Simulation summary

Calculations on Hf$_2$Ti$_2$In (Pmmm) (-2% biaxial strain in the (001) plane) with DFT-PBEsol (remark: doubtful) yield an E(ε) − E(0) of 6.773 meV atom⁻¹. Calculations on SiGe4C3 (I-42m) (+3% biaxial strain in the (100) plane) with SCAN+rVV10 yield an E(ε) − E(0) of 21.83 meV atom⁻¹ and an avg. in-plane stress (+ = tension) of 7.986 GPa. With PET-OMat-S (machine-learned potential), we obtain for A15 Nb3Sn (Pm-3n) (-3% biaxial strain in the (110) plane) an E(ε) − E(0) of 21.08 meV atom⁻¹ and an avg. in-plane stress (+ = tension) of -6.878 GPa. With DFT-r2SCAN, we obtain for InAlP$_2$ (P-4m2) (+2% uniaxial strain along [001]) an E(ε) − E(0) of 2.161 meV atom⁻¹ and a uniaxial stress σ (positive in tension) of 1.554 GPa. Calculations on Ca$_2$NiAu$_3$Ga$_4$ (P-4m2) (+1.2% biaxial strain in the (100) plane) with r2SCAN+rVV10 (remark: doubtful) yield an E(ε) − E(0) of 2.216 meV atom⁻¹. Calculations on BaMg$_2$P$_2$O$_8$ (P-3) (-2% biaxial strain in the (0001) plane) with SevenNet-0 (machine-learned potential) yield an E(ε) − E(0) of 4.189 meV atom⁻¹ and an avg. in-plane stress (+ = tension) of -2.091 GPa. With CHGNet 0.3.0 (machine-learned potential), we obtain for rhombohedral BiFeO3 (R3c) (+1.8% shear strain between [1-100] and [11-20]) an E(ε) − E(0) of 0.460 meV atom⁻¹ and a σ$_{shear}$ of 0.672 GPa. Calculations on 4H-ZnS (P63mc) (+2% uniaxial strain along [0001], other dimensions held) with SevenNet-l3i5 (machine-learned potential) yield an E(ε) − E(0) of 3.102 meV atom⁻¹ and a uniaxial stress σ (positive in tension) of 2.417 GPa. Calculations on NbCoCu$_4$ (F-43m) (-3% biaxial strain in the (001) plane) with SevenNet-l3i5 (machine-learned potential) yield an E(ε) − E(0) of 21.40 meV atom⁻¹ and an avg. in-plane stress (+ = tension) of -9.699 GPa. With DFT-r2SCAN, we obtain for Zn4TeSSe2 (Cm) (+2.4% uniaxial strain along [010]) an E(ε) − E(0) of 3.147 meV atom⁻¹ and a uniaxial stress σ (positive in tension) of 1.815 GPa. With DFT-PBEsol, we obtain for SnGeSi$_8$ (Imm2) (+2% uniaxial strain along [001], other dimensions held) an E(ε) − E(0) of 3.608 meV atom⁻¹ and a uniaxial stress σ (positive in tension) of 2.715 GPa. Calculations on Zr2MoGe2 (P4/mbm) (+2% biaxial strain in the (100) plane) with DFT-PBEsol yield an E(ε) − E(0) of 9.370 meV atom⁻¹ and an avg. in-plane stress (+ = tension) of 4.408 GPa. With MACE-MPA-0 (machine-learned potential), we obtain for BeSn$_2$ZnTe$_4$ (C2/m) (-1% biaxial strain in the (001) plane) an E(ε) − E(0) of 1.196 meV atom⁻¹ and an avg. in-plane stress (+ = tension) of -0.688 GPa. With Stillinger-Weber (force field), we obtain for Zn4SeTe2S (Cm) (-0.8% uniaxial strain along [001]) an E(ε) − E(0) of 0.429 meV atom⁻¹ and a uniaxial stress σ (positive in tension) of -0.679 GPa. Calculations on bismuth iridate pyrochlore (-1.6% uniaxial strain along [111]) with PET-MAD-S 1.6 (machine-learned potential) yield an E(ε) − E(0) of 2.360 meV atom⁻¹ and a uniaxial stress σ (positive in tension) of -3.833 GPa. With DFT-HSE06, we obtain for tetramanganese nitride (Pm-3m) (+0.8% uniaxial strain along [111]) (remark: doubtful) an E(ε) − E(0) of 0.460 meV atom⁻¹ and a uniaxial stress σ (positive in tension) of 1.268 GPa. Calculations on Ir$_3$Te$_4$ (R-3m) (+1.6% biaxial strain in the (11-20) plane, other dimensions held) with DFT-PBEsol (remark: doubtful: two programs disagree under PBEsol) yield an E(ε) − E(0) of 5.216 meV atom⁻¹. Calculations on anatase TiO2 (I41/amd) (+0.75% shear strain between [001] and [110]) with vdW-DF-cx yield an E(ε) − E(0) of -0.101 meV atom⁻¹ and a σ$_{shear}$ of 0.307 GPa. Calculations on NaLaZr$_2$O$_6$ (R3) (-0.75% uniaxial strain along [1-100]) with DFT-PBEsol yield an E(ε) − E(0) of 0.496 meV atom⁻¹ and a uniaxial stress σ (positive in tension) of -1.450 GPa. With DFT-PBEsol, we obtain for In$_6$P$_4$AsSb (P3m1) (-3% biaxial strain in the (0001) plane) an E(ε) − E(0) of 19.40 meV atom⁻¹ and an avg. in-plane stress (+ = tension) of -3.760 GPa. With SevenNet-0 (machine-learned potential), we obtain for Y$_2$TaCo$_2$ (Immm) (+3% biaxial strain in the (001) plane) an E(ε) − E(0) of 6.949 meV atom⁻¹ and an avg. in-plane stress (+ = tension) of 1.502 GPa. Calculations on Sr$_2$PtCoSi$_2$ (P-4m2) (+1.6% biaxial strain in the (001) plane, other dimensions held) with OFR2 (remark: doubtful) yield an E(ε) − E(0) of 4.568 meV atom⁻¹. Calculations on cubic antiperovskite Ba$_3$SnO (+1.2% biaxial strain in the (110) plane) with DFT-PBEsol yield an E(ε) − E(0) of 2.257 meV atom⁻¹ and an avg. in-plane stress (+ = tension) of 0.986 GPa. With DFT-r2SCAN, we obtain for InGaO3 (P61) (-1% uniaxial strain along [0001]) an E(ε) − E(0) of 0.396 meV atom⁻¹ and a uniaxial stress σ (positive in tension) of -0.794 GPa.